Calculated properties

BaIr4In2Ge4 (I-42m) | DFT-r2SCAN | density of states effective mass for electrons: 3.5 m_e | effective density of states in the conduction band at 300 K: 1.6e+20 cm^-3 | energy separation between the two lowest conduction bands: 0.16 eV | effective mass of a hole (m*_h): 0.37 m_e | valence-band density-of-states effective mass: 0.59 m_e | effective density of states at the valence band edge at 300 K: 1.1e+19 cm^-3
zinc hexafluorostannate (ZnSnF6) (Fm-3m) | DFT-r2SCAN | density of states effective mass for electrons: 0.46 m_e | effective density of states in the conduction band at 300 K: 7.9e+18 cm^-3 | effective mass of a hole (m*_h): 1.5 m_e | valence-band density-of-states effective mass: 9.1 m_e | effective density of states at the valence band edge at 300 K: 6.9e+20 cm^-3 | energy offset between the first and second valence bands: 0.00 eV
Sr3(BO3)P (P63/mmc) | DFT-r2SCAN | density of states effective mass for electrons: 0.37 m_e | effective density of states in the conduction band at 300 K: 5.6e+18 cm^-3 | energy separation between the two lowest conduction bands: 0.21 eV | effective mass of a hole (m*_h): 1.2 m_e | valence-band density-of-states effective mass: 6.7 m_e | effective density of states at the valence band edge at 300 K: 4.4e+20 cm^-3
FeON (I4/mmm) | DFT-r2SCAN | density of states effective mass for electrons: 9.0 m_e | effective density of states in the conduction band at 300 K: 6.8e+20 cm^-3 | energy separation to the next conduction band of the same spin: 0.04 eV | effective mass of a hole (m*_h): 2.5 m_e | valence-band density-of-states effective mass: 3.6 m_e | effective density of states at the valence band edge at 300 K: 1.7e+20 cm^-3
CsSbP2S7 (C2) | r2SCAN+rVV10 | density of states effective mass for electrons: 3.0 m_e | effective density of states in the conduction band at 300 K: 1.3e+20 cm^-3 | energy separation between the two lowest conduction bands: 0.14 eV | effective mass of a hole (m*_h): 3.2 m_e | valence-band density-of-states effective mass: 6.8 m_e | effective density of states at the valence band edge at 300 K: 4.5e+20 cm^-3
NaLi2ScBr6 (C2) | r2SCAN+rVV10 | density of states effective mass for electrons: 8.7 m_e | effective density of states in the conduction band at 300 K: 6.4e+20 cm^-3 | energy separation between the two lowest conduction bands: 0.00 eV | effective mass of a hole (m*_h): 2.3 m_e | valence-band density-of-states effective mass: 4.6 m_e | effective density of states at the valence band edge at 300 K: 2.5e+20 cm^-3
K2CoBr2F2 (C2/m) | r2SCAN+U | density of states effective mass for electrons: 16 m_e | effective density of states in the conduction band at 300 K: 1.6e+21 cm^-3 | energy separation to the next conduction band of the same spin: 0.40 eV | spin splitting between the conduction band edges: 1.21 eV | effective mass of a hole (m*_h): 4.7 m_e | valence-band density-of-states effective mass: 5.3 m_e
Na3Ga(SO4)3 (R-3) | DFT-r2SCAN | density of states effective mass for electrons: 0.67 m_e | effective density of states in the conduction band at 300 K: 1.4e+19 cm^-3 | energy separation between the two lowest conduction bands: 1.43 eV | effective mass of a hole (m*_h): 19 m_e | valence-band density-of-states effective mass: 20 m_e | effective density of states at the valence band edge at 300 K: 2.3e+21 cm^-3
RbH3 (R3m) | DFT-r2SCAN | density of states effective mass for electrons: 4.8 m_e | effective density of states in the conduction band at 300 K: 2.7e+20 cm^-3 | energy separation between the two lowest conduction bands: 1.63 eV | effective mass of a hole (m*_h): 3.7 m_e | valence-band density-of-states effective mass: 5.9 m_e | effective density of states at the valence band edge at 300 K: 3.6e+20 cm^-3
orthorhombic CsMgH3 | DFT-r2SCAN | density of states effective mass for electrons: 0.57 m_e | effective density of states in the conduction band at 300 K: 1.1e+19 cm^-3 | energy separation between the two lowest conduction bands: 0.37 eV | effective mass of a hole (m*_h): 1.9 m_e | valence-band density-of-states effective mass: 2.0 m_e | effective density of states at the valence band edge at 300 K: 7.2e+19 cm^-3
Ba4CaZr5O15 (P4/mmm) | DFT-r2SCAN | density of states effective mass for electrons: 1.4 m_e | effective density of states in the conduction band at 300 K: 4e+19 cm^-3 | energy separation between the two lowest conduction bands: 0.00 eV | effective mass of a hole (m*_h): 2.6 m_e | valence-band density-of-states effective mass: 4.0 m_e | effective density of states at the valence band edge at 300 K: 2e+20 cm^-3
Pb2CdUO8 (Cmmm) | DFT-r2SCAN | density of states effective mass for electrons: 3.5 m_e | effective density of states in the conduction band at 300 K: 1.6e+20 cm^-3 | energy separation between the two lowest conduction bands: 0.36 eV | effective mass of a hole (m*_h): 1.7 m_e | valence-band density-of-states effective mass: 1.8 m_e | effective density of states at the valence band edge at 300 K: 5.9e+19 cm^-3
Na2ZnH4 (Pnma) | DFT-r2SCAN | density of states effective mass for electrons: 0.73 m_e | effective density of states in the conduction band at 300 K: 1.6e+19 cm^-3 | energy separation between the two lowest conduction bands: 0.39 eV | effective mass of a hole (m*_h): 2.2 m_e | valence-band density-of-states effective mass: 3.4 m_e | effective density of states at the valence band edge at 300 K: 1.6e+20 cm^-3
Er(SeO3)Cl (Pnma) | DFT-r2SCAN | density of states effective mass for electrons: 12 m_e | effective density of states in the conduction band at 300 K: 1e+21 cm^-3 | energy separation between the two lowest conduction bands: 0.00 eV | effective mass of a hole (m*_h): 3.7 m_e | valence-band density-of-states effective mass: 7.0 m_e | effective density of states at the valence band edge at 300 K: 4.7e+20 cm^-3
HoPtF7 (P21/c) | DFT-r2SCAN | density of states effective mass for electrons: 8.6 m_e | effective density of states in the conduction band at 300 K: 6.3e+20 cm^-3 | energy separation between the two lowest conduction bands: 0.00 eV | effective mass of a hole (m*_h): 7.6 m_e | valence-band density-of-states effective mass: 13 m_e | effective density of states at the valence band edge at 300 K: 1.2e+21 cm^-3
rhombohedral LaCuO3 | DFT-r2SCAN | density of states effective mass for electrons: 4.2 m_e | effective density of states in the conduction band at 300 K: 2.2e+20 cm^-3 | energy separation to the next conduction band of the same spin: 1.28 eV | effective mass of a hole (m*_h): 0.61 m_e | valence-band density-of-states effective mass: 2.8 m_e | effective density of states at the valence band edge at 300 K: 1.2e+20 cm^-3